Simulation summary

Within r2SCAN and r2SCAN+rVV10, AlBiSe3 [No. 40] is found to have a highest LO frequency of the IR-active modes of 426 1/cm.
Within r2SCAN+rVV10, BiZnBa2As [No. 11] is found to have an rms atomic displacement of barium per Cartesian direction at 0 K of 0.043 Å, an rms atomic displacement of zinc per Cartesian direction at 0 K of 0.051 Å, an rms atomic displacement of bismuth per Cartesian direction at 0 K of 0.039 Å and an rms atomic displacement of arsenic per Cartesian direction at 0 K of 0.046 Å.